Within PET-OMat-S (machine-learned potential), PdPt3Ge2Si2 (Pm, monoclinic) is found to have a bulk modulus B0 of 149 GPa.
Within EAM (force field), Al2FeCo3 (P-3m1, trigonal) is found to have a bulk modulus B0 of 162 GPa.
Ni2Cu3 (C2/m, monoclinic) was studied in MACE-MPA-0 (machine-learned potential), where its bulk modulus B0 equals 152 GPa.
Within PET-OMat-S (machine-learned potential), PVO4 (I-4) is found to have a bulk modulus B0 of 14 GPa.
LiInO2 (lithium indate) (R-3m, rhombohedral) was studied in PBEsol, where its bulk modulus B0 equals 102 GPa.
NiPdGe2 (Pmn21, orthorhombic) was studied in PET-OMat-S (machine-learned potential), where its bulk modulus B0 equals 122 GPa.
Within PBEsol, Ga2CO (P3m1, trigonal) is found to have a bulk modulus B0 of 142 GPa.
AgCu2Sn (Pmn21, orthorhombic) was studied in PET-OMAD-S (machine-learned potential), where its bulk modulus B0 equals 107 GPa.
Within PBEsol, Na4HF3 (Pm-3m) is found to have a bulk modulus B0 of 43 GPa.
Al3P2As (C222, orthorhombic) was studied in GFN1-xTB (tight binding), where its bulk modulus B0 equals 69 GPa.
Ag2CuSn (P21/m) was studied in SevenNet-0 (machine-learned potential), where its bulk modulus B0 equals 80 GPa.
Within PET-OMat-S (machine-learned potential), Pt4Ni3PdSi8 (Pm, monoclinic) is found to have a bulk modulus B0 of 166 GPa.
Sr2Fe4P3Br3 (Amm2, orthorhombic) was studied in PET-OMat-S (machine-learned potential), where its bulk modulus B0 equals 37 GPa.
Within LDA, Li4Zn4AsP3 (P-43m, cubic) is found to have a bulk modulus B0 of 76 GPa.
Within PBE, Sc2InAlN4 (Cm, monoclinic) is found to have a bulk modulus B0 of 193 GPa.
Si3Ge2C3 (Fmm2, orthorhombic) was studied in PET-OMat-S (machine-learned potential), where its bulk modulus B0 equals 148 GPa.
Ge3C (R3m, rhombohedral) was studied in PET-OMAD-S (machine-learned potential), where its bulk modulus B0 equals 96 GPa.
Cd2Zn3S3Se2 (R3m, rhombohedral) was studied in MACE-MPA-0+D3(BJ) (machine-learned potential), where its bulk modulus B0 equals 63 GPa.
Within Stillinger-Weber (force field), HgZnSeTe (P3m1, trigonal) is found to have a bulk modulus B0 of 53 GPa.
ordered WGe0.5Si1.5 (Imma, orthorhombic) was studied in MACE-MPA-0 (machine-learned potential), where its bulk modulus B0 equals 276 GPa.
ZrSc3B2C4 (Amm2, orthorhombic) was studied in PET-OMAD-S (machine-learned potential), where its bulk modulus B0 equals 151 GPa.
InGaSSe (R3m, rhombohedral) was studied in PET-MAD-S 1.6+D3(BJ) (machine-learned potential), where its bulk modulus B0 equals 34 GPa.
Within PET-OMat-S (machine-learned potential), SnGe3Si4C8 (R3m) is found to have a bulk modulus B0 of 174 GPa.
HfTiNbN3 (Imm2) was studied in MACE-MPA-0 (machine-learned potential), where its bulk modulus B0 equals 263 GPa.